Crystal	Case	Theory	Remark	Result
HCOOH adsorbed on Mo(321) precovered with 1.2 PhEt per nm²	1.67 nm² cell, PhEt: ethylbenzene	rev-vdW-DF2	this method missed its lab check on clean surfaces	adsorption energy E_ads (negative = bound) -1.83 eV
Ru(dmpd)2 adsorbed on Ru(0001) precovered with 0.6 dmpd per nm²	1.59 nm² cell, dmpd: 2,4-dimethylpentadienyl	optB88-vdW//rev-vdW-DF2	the same calculation in rev-vdW-DF2 missed its lab check on clean surfaces	adsorption energy E_ads (negative = bound) -1.27 eV; ΔE_ads relative to the clean surface (positive = weaker adsorption) 0.15 eV
AlCl3 on the Al/Ni-terminated (110) surface of NiAl at an initial CH2CHCH2 coverage of 3.2 nm⁻²	simulation cell of 0.94 nm² in the surface plane	rev-vdW-DF2	this method missed its lab check on clean surfaces	adsorption energy E_ads (negative = bound) -1.89 eV; ΔE_ads relative to the clean surface (positive = weaker adsorption) -0.20 eV